Computed values

Rh(CH2CHCH2)(CO)2* + O* → Rh(CO)2* + CH2CH(CH2)O* over Rh(211) at an O precoverage of 7.5 per nm², 1.07 nm² surface supercell / RPBE//rev-vdW-DF2 (remark: the layer rearranges into a higher form than its reference, and a lower one may exist; the barrier may be too low, as DFT didn't follow the whole path; DFT didn't follow the whole path) / activation barrier with respect to the separately adsorbed reactants: 1.87 eV
CH3CH2OH* + Cl* → CH3CH2O* + HCl* over Ru(0001) at an Cl precoverage of 5.9 per nm², 1.02 nm² surface supercell / optB88-vdW//rev-vdW-DF2 (remark: the same calculation in rev-vdW-DF2 missed its lab check on clean surfaces' barriers) / activation barrier with respect to the separately adsorbed reactants: 1.80 eV / reverse activation barrier from the separately adsorbed products: 0.78 eV / coverage-induced shift of the transition-state energy from its clean-surface value, both relative to the gas phase: 0.32 eV
the reaction cyclo[C(CH2)CCCHCH(O)]* + O* → cyclo[C(CH)CCCHCH(O)]* + OH* on Ir(100) / r2SCAN+rVV10//rev-vdW-DF2 (remark: the same calculation in rev-vdW-DF2 missed its lab check) / activation barrier with respect to the separately adsorbed reactants: 1.18 eV